DFT results

DFT-r2SCAN run on amorphous gallium zinc oxide with an atomic Ga:Zn ratio of 1:1, O atom (bonded to 2 Ga and 1 Zn at 1.83 to 1.93 Å), defect-free, quenched sample 3 (remark: such values missed their lab check; a learned potential made the glass) finished: C_Q(¹⁷O) = 6.14 MHz, η (EFG) = 0.37
RPBE//r²SCAN+rVV10 run on hydroxylated α-Al2O3(0001), with 15.3 bridging OH per nm², reaction O-H* + Y(MeCp)3 → O-Y(MeCp)2* + MeCpH (first ligand exchange), 1.37 nm² cell (remark: r2SCAN+rVV10 missed its lab check on barriers) finished: E_a (from the adsorbed state) = 1.01 eV, TS energy relative to isolated reactants = 2.54 eV, reverse activation energy relative to the adsorbed products = 1.31 eV, overall energy barrier including desorption (largest rise from any state to a subsequent one) = 2.54 eV